compound & symmetry & theory & result \\
\hline
La$_4$Zn$_4$As$_3$P & Imm2 & r2SCAN & average nearest-neighbor distance around P (CN = 3) 2.371 Å \\
AsP$_5$ & Cm & r²SCAN+D3(BJ) & average nearest-neighbor distance around P (CN = 3) 2.261 Å \\
B4P3N & Imm2 & r²SCAN+rVV10 & average nearest-neighbor distance around P (CN = 3) 1.853 Å \\
Rb$_2$Cs$_2$Zn$_4$As$_3$P & Cm & HSE06 & average nearest-neighbor distance around P (CN = 3) 2.404 Å; average nearest-neighbor distance around As (CN = 3) 2.459 Å \\